When Cl_i defect in amorphous In-Zn oxide, cation ratio In:Zn = 2:1 (averaged across sites) is calculated with HISS + transition-state theory with r2SCAN prefactors (remark: a learned potential made the glass; not checked against measurements; a lower hop is often missed; one hop doesn't show how mobile it is), the log10(rate/s⁻¹) of the lowest-barrier Cl hop to a new site, q = -1, T = 100 °C is -5.2, the log10(rate/s⁻¹) of the lowest-barrier Cl hop to a new site, q = -1, T = 250 °C is 0.0 and the log10(rate/s⁻¹) of the lowest-barrier Cl hop to a new site, q = -1, T = 400 °C is 2.8.
We ran HISS + transition-state theory with r2SCAN prefactors on an O vacancy in amorphous In-Ga-Zn oxide (In:Ga:Zn = 3:1:2) (mean over sites) (remark: a learned potential made the glass; not checked against measurements; only 9 of 28 sites gave a value; in r2SCAN it would probably ionise first at most sites; a larger cell would probably lower r2SCAN's barrier at most sites) and found that its log10(k/s⁻¹) for the lowest-barrier vacancy jump at 100 °C, q = 0 is -15.2, its log10(k/s⁻¹) for the lowest-barrier vacancy jump at 250 °C, q = 0 is -6.8 and its log10(k/s⁻¹) for the lowest-barrier vacancy jump at 400 °C, q = 0 is -2.1.
When H interstitial in amorphous In-Sn-Zn-O (In:Sn:Zn = 3:1:2) (averaged across sites) is calculated with HSE06 + transition-state theory with r2SCAN prefactors (remark: a learned potential made the glass; not checked against measurements), the log10 of the proton hop rate (s⁻¹) to another O, lowest-barrier hop, charge state +1, 100 °C is 5.8, the log10 of the proton hop rate (s⁻¹) to another O, lowest-barrier hop, charge state +1, 250 °C is 7.8 and the log10 of the proton hop rate (s⁻¹) to another O, lowest-barrier hop, charge state +1, 400 °C is 9.0.
We ran DD-PBE0 + transition-state theory with r2SCAN prefactors on a single H substituting for one O in amorphous In–Mg oxide of composition In:Mg = 5:1 (averaged across sites) (remark: a learned potential made the glass; not checked against measurements) and found that its log10(k/s⁻¹) for the lowest-barrier M–H → hydroxyl conversion at 100 °C, q = +1 is -1.1, its log10(k/s⁻¹) for the lowest-barrier M–H → hydroxyl conversion at 250 °C, q = +1 is 2.9 and its log10(k/s⁻¹) for the lowest-barrier M–H → hydroxyl conversion at 400 °C, q = +1 is 5.2.
When O vacancy in amorphous In–Al–O with a cation ratio In:Al of 2:1 (averaged across sites) is calculated with HSE06 (relaxed in HSE06) + transition-state theory with r2SCAN prefactors (remark: a learned potential made the glass; not checked against measurements), the log10(k/s⁻¹) for the lowest-barrier vacancy jump at 100 °C, q = +2 is 5.3 and the log10(k/s⁻¹) for the lowest-barrier vacancy jump at 250 °C, q = +2 is 7.5.